Computed values

According to SevenNet-l3i5 (machine-learned potential), NiCoIr₂Zr₂Hf₂ [P-4m2] has an energy relative to the composition-weighted average of HfZrIrCo and HfZrIrNi in their F-43m forms of -5.204 meV per atom. According to r2SCAN+rVV10, Ni₃CoIr₄Zr₄Hf₄ [P-43m] (remark: doubtful: it includes the strain energy of another functional's geometry) has an energy relative to the composition-weighted average of HfZrIrCo and HfZrIrNi in their F-43m forms of 1.190 meV per atom.